Computed values

crystal, case, theory, remark, result
clean Cu(111), "HfCl4 adsorbed on a full inhibitor layer of imidazole (bound by imidazole → C3H3N2* + ½ H2; 6.1 per nm²), less one molecule per cell,, 1.48 nm² cell, gas at 10 Pa", transition-state theory on r²SCAN+rVV10, not checked against measurements; with estimated vibrations, "log10 of the fractional coverage of physisorbed or chemisorbed intact molecules in equilibrium with the gas at 250 °C, not counting reactions -4.9"
clean W(110), "reaction HfCp(NMe2)3 → Hf(C5H5)(NMe2)2* + NMe2* (HfCp(NMe2)3 = (cyclopentadienyl)tris(dimethylamido)hafnium) at a full inhibitor layer of butanethiol (bound by BuSH → C4H9S* + ½ H2; 6.1 per nm²), less one molecule per cell,, 1.48 nm² cell, gas at 10 Pa", transition-state theory on optB88-vdW//r²SCAN+rVV10, "not checked against measurements; from a constrained structure, not a true saddle; the final products' energy is unknown; the reference layer relaxed to a lower form; with estimated vibrations", "log10 of the net turnover frequency in s⁻¹ at 150 °C, neglecting competing reactions -68.6; log10 of the net turnover frequency in s⁻¹ at 250 °C, neglecting competing reactions -56.8; log10 of the net turnover frequency in s⁻¹ at 350 °C, neglecting competing reactions -48.8"
"dehydrated surface of amorphous SiO2 bearing strained, exposed Si centers and 1.4 free OH groups per square nanometer", "reaction [C4H9S]* + Ru(tmm)(CO)3 → [C4H9S]Ru(tmm)(CO)2* + CO (Ru(tmm)(CO)3 = tricarbonyl(trimethylenemethane)ruthenium) at a full inhibitor layer of butanethiol (bound by BuSH → C4H9S* + H*; 0.7 per nm²), 1.45 nm² cell", rev-vdW-DF2//r²SCAN+rVV10, not checked against measurements; an unconfirmed saddle; one patch of a glass that a learned potential made; the slab has a lower form, apparent barrier (transition state vs. separated reactants) 1.20 eV
clean TiN(100) surface, "reaction GaCl3 → GaCl2* + Cl* at a full inhibitor layer of butanethiol (bound by BuSH → C4H9S* + ½ H2; 5.6 per nm²), less one molecule per cell,, 1.78 nm² cell, gas at 10 Pa", transition-state theory on r²SCAN+rVV10, "not checked against measurements; from a constrained structure, not a true saddle; other bonds change too; the reference layer relaxed to a lower form; the top may be a constrained point on the way into the layer; with estimated vibrations", "log10 of the net turnover frequency in s⁻¹ at 150 °C, neglecting competing reactions -2.4; log10 of the net turnover frequency in s⁻¹ at 250 °C, neglecting competing reactions -2.0; log10 of the net turnover frequency in s⁻¹ at 350 °C, neglecting competing reactions -1.7"